Relaxed structures from a DFT study of CH2N adsorbed on Al-terminated D023-ZrAl3(110)

They can include metastable forms and reference structures, such as a clean host or a free molecule. Learned potentials proposed many of the starting structures, and made any amorphous part.

A slab (Al66CH2NZr18), relaxed in rev-vdW-DF2 with the first 48 atoms held:
88
Lattice="12.1265 0 0 -0.2084 12.1247 0 0 0 25" pbc="T T F"
Al 6.063 0 6
Al 0.993 1.01 6
Al 8.05 2.021 6
Al 2.979 3.031 6
Al 10.036 4.042 6
Al 4.966 5.052 6
Al -0.104 6.062 6
Al 6.952 7.073 6
Al 1.882 8.083 6
Al 8.938 9.094 6
Al 3.869 10.104 6
Al 10.925 11.114 6
Al 3.529 0.505 7.417
Zr 10.662 1.439 7.417
Zr 5.437 2.602 7.417
Al 0.444 3.537 7.417
Al 7.502 4.546 7.417
Zr 2.508 5.481 7.417
Zr 9.41 6.644 7.417
Al 4.416 7.579 7.417
Al 11.474 8.588 7.417
Zr 6.481 9.523 7.417
Zr 1.256 10.685 7.417
Al 8.389 11.62 7.417
Al 6.063 0 8.834
Al 0.993 1.01 8.834
Al 8.05 2.021 8.834
Al 2.979 3.031 8.834
Al 10.036 4.042 8.834
Al 4.966 5.052 8.834
Al -0.104 6.062 8.834
Al 6.952 7.073 8.834
Al 1.882 8.083 8.834
Al 8.938 9.094 8.834
Al 3.869 10.104 8.834
Al 10.925 11.114 8.834
Zr 3.451 0.581 10.25
Al 10.584 1.516 10.25
Al 5.515 2.525 10.25
Zr 0.522 3.46 10.25
Zr 7.423 4.623 10.25
Al 2.43 5.558 10.25
Al 9.488 6.567 10.25
Zr 4.495 7.502 10.25
Zr 11.396 8.665 10.25
Al 6.403 9.599 10.25
Al 1.334 10.608 10.25
Zr 8.467 11.543 10.25
Al 6.07 0.001 11.606
Al 8.048 2.014 11.606
Al 10.034 4.045 11.595
Al -0.1 6.065 11.587
Al 1.88 8.079 11.587
Al 3.865 10.105 11.595
Al 1.005 1.022 11.721
Al 2.975 3.006 11.718
Al 4.991 5.057 11.718
Al 6.941 7.061 11.721
Al 8.948 9.115 11.717
Al 10.904 11.104 11.717
Zr 9.433 6.664 13.042
Zr 1.237 10.662 13.042
Zr 10.649 1.455 13.053
Zr 5.472 2.568 13.13
Zr 2.526 5.464 13.078
Zr 6.465 9.535 13.053
Al 8.437 11.574 13.345
Al 3.438 0.528 13.357
Al 0.487 3.479 13.376
Al 7.477 4.637 13.357
Al 4.474 7.537 13.374
Al 11.401 8.66 13.438
Al -0.089 6.073 14.244
Al 1.872 8.069 14.244
Al 8.175 2.116 14.302
Al 10.061 4.102 14.257
Al 3.809 10.078 14.257
Al 5.762 11.998 14.302
Al 0.996 1.01 14.537
Al 2.951 3.008 14.528
Al 4.988 5.084 14.528
Al 6.952 7.07 14.537
Al 8.936 9.128 14.551
Al 10.89 11.116 14.551
N 6.5 1.558 15.008
C 5.618 2.425 15.66
H 4.795 1.956 16.22
H 6.074 3.258 16.217

A slab (Al66CH2NZr18), relaxed in rev-vdW-DF2 with the first 48 atoms held:
88
Lattice="12.1265 0 0 -0.2084 12.1247 0 0 0 25" pbc="T T F"
Al 6.063 0 6
Al 0.993 1.01 6
Al 8.05 2.021 6
Al 2.979 3.031 6
Al 10.036 4.042 6
Al 4.966 5.052 6
Al -0.104 6.062 6
Al 6.952 7.073 6
Al 1.882 8.083 6
Al 8.938 9.094 6
Al 3.869 10.104 6
Al 10.925 11.114 6
Al 3.529 0.505 7.417
Zr 10.662 1.439 7.417
Zr 5.437 2.602 7.417
Al 0.444 3.537 7.417
Al 7.502 4.546 7.417
Zr 2.508 5.481 7.417
Zr 9.41 6.644 7.417
Al 4.416 7.579 7.417
Al 11.474 8.588 7.417
Zr 6.481 9.523 7.417
Zr 1.256 10.685 7.417
Al 8.389 11.62 7.417
Al 6.063 0 8.834
Al 0.993 1.01 8.834
Al 8.05 2.021 8.834
Al 2.979 3.031 8.834
Al 10.036 4.042 8.834
Al 4.966 5.052 8.834
Al -0.104 6.062 8.834
Al 6.952 7.073 8.834
Al 1.882 8.083 8.834
Al 8.938 9.094 8.834
Al 3.869 10.104 8.834
Al 10.925 11.114 8.834
Zr 3.451 0.581 10.25
Al 10.584 1.516 10.25
Al 5.515 2.525 10.25
Zr 0.522 3.46 10.25
Zr 7.423 4.623 10.25
Al 2.43 5.558 10.25
Al 9.488 6.567 10.25
Zr 4.495 7.502 10.25
Zr 11.396 8.665 10.25
Al 6.403 9.599 10.25
Al 1.334 10.608 10.25
Zr 8.467 11.543 10.25
Al 8.051 2.018 11.59
Al 10.036 4.042 11.583
Al 12.02 6.066 11.59
Al 1.88 8.085 11.589
Al 3.868 10.104 11.583
Al 5.858 12.123 11.59
Al 1.003 1.021 11.728
Al 2.967 3.019 11.722
Al 4.978 5.065 11.722
Al 6.942 7.063 11.728
Al 8.957 9.113 11.723
Al 10.906 11.095 11.723
Zr 10.652 1.448 13.049
Zr 6.472 9.533 13.049
Zr 1.263 10.677 13.05
Zr 5.45 2.59 13.054
Zr 2.494 5.495 13.053
Zr 9.418 6.638 13.051
Al 11.423 8.638 13.306
Al 8.435 11.576 13.302
Al 3.469 0.565 13.416
Al 0.504 3.481 13.415
Al 7.44 4.605 13.416
Al 4.473 7.52 13.415
Al 8.053 2.021 14.249
Al 10.035 4.043 14.227
Al 12.017 6.066 14.248
Al 1.878 8.089 14.248
Al 3.867 10.105 14.227
Al 5.856 12.121 14.249
Al 2.97 3.023 14.533
Al 4.973 5.062 14.533
Al 1.01 1.03 14.555
Al 6.932 7.056 14.555
Al 8.874 9.032 14.585
Al 10.985 11.18 14.585
N 9.92 10.115 15.816
C 9.904 10.131 17.103
H 9.241 9.469 17.678
H 10.553 10.806 17.678
